Simulation summary

Compound	Space group	Method	Result
CaAg2Ga	Pnma	r²SCAN	V_zz at the Ca nucleus 1.79 ×10²¹ V/m²; EFG asymmetry parameter η at the Ca site 0.55; Ca quadrupolar coupling constant C_Q (absolute value) 1.76 MHz; Ca NQR frequency ν_NQR (highest line) 0.365 MHz; V_zz at the Ag nucleus -9.18 ×10²¹ V/m²; EFG asymmetry parameter η at the Ag site 0.72
WCo₂Ni	I4/mmm, no. 139	r²SCAN	V_zz at the Ni nucleus -1.26 ×10²¹ V/m²; EFG asymmetry parameter η at the Ni site 0.00; Ni quadrupolar coupling constant C_Q (absolute value) 4.92 MHz; Ni NQR frequency ν_NQR (highest line) 2.46 MHz
SrAg2FeF8	P2/m	r2SCAN+U	V_zz at the Ag nucleus -9.94 ×10²¹ V/m²; EFG asymmetry parameter η at the Ag site 0.62; V_zz at the Sr nucleus 7.26 ×10²¹ V/m²; EFG asymmetry parameter η at the Sr site 0.66; Sr quadrupolar coupling constant C_Q (absolute value) 53.6 MHz; Sr NQR frequency ν_NQR (highest line) 8.61 MHz
Sr₃Ge₂B₆O₁₆	P1̄, no. 2	r²SCAN	V_zz at the Ge nucleus 3.42 ×10²¹ V/m²; EFG asymmetry parameter η at the Ge site 0.67; Ge quadrupolar coupling constant C_Q (absolute value) 16.2 MHz; Ge NQR frequency ν_NQR (highest line) 2.60 MHz